Calculated properties

r2SCAN shifted to the HSE06 gap+SOC gives Ba₃Pb(SO₄)₄ (space group Pm, #6) a direct absorption onset at α = 1 μm⁻¹ of 5.65 eV, a calculated offset of the absorption onset above the band gap of 0.05 eV, a direct absorption onset at α = 10 μm⁻¹ of 5.67 eV, a direct optical absorption coefficient α at λ = 589 nm of 0.00 per μm and an ideal solar cell efficiency for a 0.5 μm thick absorber with direct absorption only of 0.0 %.

r²SCAN gives Y₄C₂SbS (space group P6̄m2, #187) a g(E_F) of 0.15 per eV per atom.

r²SCAN gives NaTi2O2(AsO4) (space group C2/c) an electron effective mass in a direction tilted 7 degrees from the perpendicular to the ab plane of 2.7 mₑ, an effective electron mass at 7° to the a direction of 5.3 mₑ and an electron effective mass along b of 16 mₑ.

r²SCAN predicts that Cu₆Si (space group R3̄m, #166) (remark: elastically unstable) has an elastic constant C11 of 274 GPa, an elastic constant C12 of 126 GPa, an elastic constant C13 of 90.6 GPa, an elastic constant C33 of 309 GPa, an elastic constant C44 of 29.1 GPa and an elastic constant C14 of 48.0 GPa.

r2SCAN shifted to the HSE06 gap predicts that Ba3SrTc2N6 (space group P-3m1) has an ordinary-ray index of refraction at a wavelength of 589 nm of 2.53 and a real part of the refractive index for E ∥ c at 589 nm of 2.39.

r²SCAN gives Ba₃SrMg₄ (space group P4/mmm, #123) a formation energy per atom of -0.1 eV per atom.

r²SCAN gives LaPdCuSi₂ (space group I4̄m2, #119) a real part of the relative permittivity at 633 nm of -0.18 and an Im(ε) at 633 nm of 12.

r²SCAN predicts that Ca3(BO3)2 (space group P-1) has a G of 45.7 GPa, a Young's modulus E of 117 GPa, a Poisson coefficient of 0.28, a D_calc of 3.09 g/cm3, a B of 87.9 GPa and a universal anisotropy index A^U of 2.1. Experimentally, Ca3(BO3)2 (takedaite, R-3c) has a density of 3.1 g/cm³ (measured specific gravity).